{"formula": "RuCo4Si5", "sg": "Cmmm", "xc": "r²SCAN", "net moment [μB per atom]": 0.35}
{"formula": "Cr2Ru", "sg": "P-3m1", "xc": "r2SCAN+rVV10", "remark": "doubtful", "energy of formation [eV per atom]": 0.15}